Simulation summary

r2SCAN+D3(BJ)-ATM predicts that the (110) surface plane of double perovskite CaF₆He₂Zr (slab thickness = 6.0 Å) has an electron affinity of 2.04 eV.
r2SCAN meta-GGA gives the (100) surface plane of trirutile Cr₂O₆W (slab thickness = 6.8 Å) (remark: not the ground state) an electron affinity of 5.68 eV.
r2SCAN meta-GGA gives a neutral Se-on-Br antisite in a sheet of PtSe2Br2 (20-atom cell) (remark: doubtful) an electron affinity of 5.74 eV.
r2SCAN meta-GGA predicts that the (11-20) surface plane of zinc germanium dinitride [#160] (slab thickness = 9.6 Å) has an electron affinity of 4.91 eV.
DFT-LDA predicts that a sheet of In2TeSe [P63mc] (1 layer) (remark: doubtful) has an electron affinity of 4.64 eV.
DFT (PBEsol) gives the (010) surface plane of CdHK₂Sb [#11] (slab thickness = 9.6 Å) an electron affinity of 2.03 eV.
r2SCAN meta-GGA gives the (10-11) surface plane of tungsten dinitride [#181] (slab thickness = 7.9 Å) an electron affinity of 5.02 eV.
r2SCAN+SOC gives the (100) surface plane of FrGaP [#71] (slab thickness = 3.9 Å) an electron affinity of 1.91 eV.
DFT (PBEsol) predicts that the (100) surface plane of trilithium niobate [#139] (slab thickness = 10.2 Å) has an electron affinity of 4.75 eV.
DFT (PBEsol) predicts that the (11-20) surface plane of C₄Hf₂SiTi [#156] (slab thickness = 6.8 Å) has an electron affinity of 2.88 eV.
HISS predicts that the (100) surface plane of GeHgK₂Se₄ [#121] (slab thickness = 7.9 Å) has an electron affinity of 3.08 eV.
OFR2 predicts that the (100) surface plane of AlNOZn [#29] (slab thickness = 13.7 Å) has an electron affinity of 3.67 eV.
DFT-LDA gives a neutral vacancy on the Te sublattice (site 2 of 5) in a sheet of BiSb₃SeTe₅ (20 atoms per supercell) (remark: doubtful) an electron affinity of 4.52 eV.
DFT-LDA predicts that the (11-20) surface plane of Ba₂H₂S [#164] (slab thickness = 8.9 Å) has an electron affinity of 1.97 eV.
SOGGA predicts that the (100) surface plane of BiO₈V₂Y [#119] (slab thickness = 7.2 Å) has an electron affinity of 3.97 eV.
TASK gives the (010) surface plane of AlAsGaSb [#26] (slab thickness = 14.4 Å) an electron affinity of 3.81 eV.